Simulation summary

r2SCAN molecular dynamics run on Si(100)-(2×1), with one F on each dimer atom, one impact of a neutral 50 eV Ar atom, incident at 75° from the normal, on a line that passes 0.63 Å from F 1.5 Å above the top and 1.83 Å from F 1.5 Å above the top, slab at 0 K, depths below the host's highest atom, negative above it (remark: one trajectory, not a mean) finished: potential energy change ΔV at 25.9 fs along the trajectory = 0.00 eV, potential energy change ΔV at 30.1 fs along the trajectory = 0.03 eV, potential energy change ΔV at 51.1 fs along the trajectory = 0.74 eV, potential energy change ΔV at 60 fs along the trajectory = 13.64 eV, potential energy change ΔV at 72.9 fs along the trajectory = 3.47 eV, potential energy change ΔV at 111.2 fs along the trajectory = 14.37 eV